DFT results

Calculations on AlErTeO6 (space group P-31c, No. 163) with r²SCAN yield an electron effective mass of 0.57 m_0.
Calculations on Fe9Ta2Y (space group R-3m, No. 166) with r²SCAN yield a rigidity modulus of 95.2 GPa, a Young's modulus of 239 GPa, a Poisson's ratio of 0.26, a mass per unit volume of 9.52 g/cc, a bulk modulus under hydrostatic loading of 165 GPa and a universal elastic anisotropy index of 0.11.
Calculations on Bi2InZr (space group P4/mmm, No. 123) with r²SCAN+rVV10 yield an optical reflectivity R at 450 nm of 50 %, an optical reflectivity R at 550 nm of 58 %, an optical reflectivity R at 633 nm of 64 % and an optical reflectivity R at 650 nm of 64 %.
Calculations on Zr5Si3N (space group P6_3/mcm, No. 193) with r²SCAN yield a mean Bader atomic volume of zirconium of 14.2 Å3, a mean Bader atomic volume of silicon of 23.2 Å3 and a mean Bader atomic volume of nitrogen of 12.1 Å3.
With r²SCAN, we obtain for SnIr2LaSb (space group P4/nmm, No. 129) an EFG Vzz (La) of 3.13 ×10²¹ V/m², a η of the EFG at La of 0.00, a magnitude of the La quadrupole coupling constant of 15.6 MHz, a highest pure quadrupole resonance frequency of lanthanum of 3.34 MHz, an EFG Vzz (Sn) of -7.12 ×10²¹ V/m² and a η of the EFG at Sn of 0.00.
With r²SCAN, we obtain for Sn3Rh9Ca3Si2 (space group P-62m, No. 189) an EFG Vzz (Ca) of 2.15 ×10²¹ V/m², a η of the EFG at Ca of 0.26, a magnitude of the Ca quadrupole coupling constant of 2.12 MHz, a highest pure quadrupole resonance frequency of calcium of 0.451 MHz, an EFG Vzz (Sn) of 9.82 ×10²¹ V/m² and a η of the EFG at Sn of 0.12.
Calculations on LaMg2NiAl (space group P4/mmm) with r²SCAN yield a closest Ni–Al contact distance of 2.32 angstrom, a closest Mg–Ni contact distance of 2.41 angstrom and a closest La–Mg contact distance of 3.34 angstrom.
Calculations on Dy5C2Br9 (space group P2_1/c, No. 14) with r²SCAN+rVV10 yield a shortest C–C distance of 1.43 angstrom, a closest Dy–C contact distance of 2.20 angstrom and a closest Dy–Br contact distance of 2.71 angstrom.
With r²SCAN, we obtain for La11Ni4Ge6 (space group C2/m) an interband contribution to ε2 at 3 eV of 13 and an interband contribution to ε2 at 5 eV of 8.0.
With r²SCAN+rVV10 shifted to the HSE06 gap, we obtain for CsSbSe2 (space group P2_1/c, No. 14) a refractive index at 589 nm in a direction 16° from the a axis of 2.62, an index of refraction along b at a wavelength of 589 nm of 3.06 and a n (λ = 589 nm, E at 29° to c) of 3.44.
With r²SCAN + spin-orbit coupling, we obtain for MnPtCuGa (space group F-43m) a spin contribution to the magnetization of 0.86 T.
Calculations on Ba2PAt (space group R-3m, No. 166) with r²SCAN+rVV10 yield an average partial charge on barium by Bader partitioning of 1.35 e, an average partial charge on phosphorus by Bader partitioning of -1.90 e and an average partial charge on astatine by Bader partitioning of -0.79 e.